{"formula": "a Wulff-shaped particle of brookite (Pbca) TiO2", "case": "with water at a chemical potential of -1.0 eV from a free molecule's energy at 0 K, from bulk and surface energies alone", "xc": "PBEsol on r2SCAN+rVV10 geometries", "remark": "the same calculation in r2SCAN+rVV10 missed its lab check; probably wrong, as the bulk phases come out in the wrong order", "equivalent sphere diameter above which it is more stable than the rutile (P42/mnm) phase (at that phase's density) [nm]": 2.5}